Calculated properties

Within PET-OMat-S (machine-learned potential), the (110) surface of ThAu2In in Fm-3m (7.5 Å film) is found to have a surface energy σ of 0.93 J m⁻².
Nitrogen replacing sulfur (N_S) (site 3 of 3) in Cd5S3Te2 in No. 8 (1 in 9) was studied in DFT-HSE06, where its calculated largest eigenvalue gap in the neighborhood of the Fermi level equals 1.117 eV and its calculated ε(lowest unoccupied) − ε(highest occupied) equals 0.000 eV. Measurements on CdS0.6Te0.4 (alloy) find an optical gap of 1.54 eV (film, direct allowed transition, Tauc plot).
Within DFT-HSE06, tungsten replacing tantalum (W_Ta) in D022 Al3Ta (1 in 9) is found to have an electronic density of states near the Fermi level (within about 0.4 eV) of 0.131 states/eV per atom.
Within DFT-PBEsol, a neutral platinum-site vacancy (V_Pt) in Pt2RhY in No. 123 (32-atom cell) is found to have an electronic density of states near the Fermi level (within about 0.4 eV) of 0.854 states/eV per atom.
AlBa6O12Sc3 in No. 38 was studied in SevenNet-0 (machine-learned potential), where its isotropic shear modulus μ (Hill approximation) equals 37.77 GPa, its VRH Young's modulus equals 99.50 GPa, its Γ-point frequency of the computational cell's topmost phonon branch equals 655.6 1/cm, its enthalpy of mixing ΔH_mix from the I4/mmm end members Ba3Al2O6 and Ba3Sc2O6 equals -0.538 meV/atom, its Poisson's ratio from the Hill-averaged bulk and shear moduli equals 0.317 and its polycrystalline longitudinal sound velocity equals 5.153 km s⁻¹.
The (101) surface plane of Co2Sb2Sr in No. 139 (4.0 Å film) was studied in DFT-HSE06 (remark: doubtful), where its total magnetic moment per atom equals 0.80 μB per atom.
Ag3Pt2 in No. 139 was studied in SevenNet-0 (machine-learned potential), where its bulk modulus equals 138 GPa.
The (11-20) surface plane of N2PU2 in No. 164 (7.5 Å film) was studied in DFT-PBEsol, where its electron work function equals 2.97 eV.